First-principles data

Task: estimate the r2SCAN result for Mn$_2$BeAs$_2$ in P4$_2$/nmc, #137.
Answer: net spin moment 0.00 μB/atom

Q: What does PBE give for CaRh2Al2 in P-3m1?
A: The net spin moment is 0.00 μB/atom.

Task: estimate the r2SCAN result for Sr$_3$Ge$_4$O$_7$Se$_4$ in Cm, #8.
Answer: net spin moment 0.00 μB/atom

Q: What does r2SCAN give for CaMgZrO4 in Pmc21?
A: The net spin moment is 0.00 μB/atom.

Task: estimate the r2SCAN result for CaPb2IrO6 in P21/c.
Answer: net spin moment 0.00 μB/atom

Task: estimate the r2SCAN+U result for LiMnCl4 in P21212.
Answer: net spin moment 0.67 μB/atom

Q: What does r2SCAN+rVV10 give for Sr2Pb(PO4)2 in R-3m?
A: The net spin moment is 0.00 μB/atom.

Task: estimate the PBE result for Ta2Os5AlB2 in P4/mbm.
Answer: net spin moment 0.00 μB/atom

Q: What does r2SCAN+rVV10 give for Li2MnN2 in P-3m1?
A: The net spin moment is 0.00 μB/atom.

Task: estimate the r2SCAN result for CuCr$_2$Se$_3$Cl in P4$_1$, #76.
Answer: net spin moment 0.86 μB/atom
In the lab, CuCr2Se3Cl (spinel, Fd-3m) shows a saturation moment per atom of 0.629 μB.

Task: estimate the PBE result for NbAgCs<sub>2</sub>Se<sub>4</sub> in #70.
Answer: net spin moment 0.00 μB/atom

Q: What does r2SCAN+U+rVV10 give for GaCl in Fm$\bar{3}$m, #225?
A: The net spin moment is 0.00 μB/atom.